{"formula": "CoH(PF3)4(a) → Co(PF3)4(a) + H(a) on CoSi(100)-Co/Si", "xc": "harmonic transition-state theory on RPBE//rev-vdW-DF2", "remark": "no saddle was found on the path; the reactant is unbound in this method, so this means little", "log10 k_fwd (s⁻¹) at 200 °C": 10.2, "log10 k_fwd (s⁻¹) at 300 °C": 10.8, "log10 k_fwd (s⁻¹) at 400 °C": 11.3}
{"formula": "elementary step CCHCHCHC* → CHCHCHC* + C* on Al3Sc(111) with mixed Al/Sc termination", "xc": "harmonic transition-state theory on r²SCAN+rVV10//rev-vdW-DF2", "remark": "the same calculation in rev-vdW-DF2 missed its lab check on barriers", "log10 k_fwd (s⁻¹) at 200 °C": 0.4, "log10 k_fwd (s⁻¹) at 300 °C": 2.5, "log10 k_fwd (s⁻¹) at 400 °C": 4.1}